Simulation summary

Task: estimate the B3PW91 result for tetragonal yttrium orthoniobate (I41/a, tetragonal).
Answer: calculated direct band gap 5.904 eV
In experiments on YNbO4 (C2/c), the band gap is 4.1 eV.

Q: What does HSE06@PBE give for IrTe6Br3 (R-3c)?
A: The calculated direct band gap is 1.756 eV.

Q: What does r²SCAN0 give for C4H9PO4S (Pc, monoclinic) (+3% uniaxial strain along [001], other dimensions held)?
A: The calculated direct band gap is 6.471 eV.

Task: estimate the MVS result for carborundum (SiC) (P3m1, trigonal) (+2.25% shear strain between [11-20] and [0001]).
Answer: calculated direct band gap 3.344 eV
Measurements on unstrained SiC (3C, F-43m) find a smallest direct gap of 6.0 eV (298 K).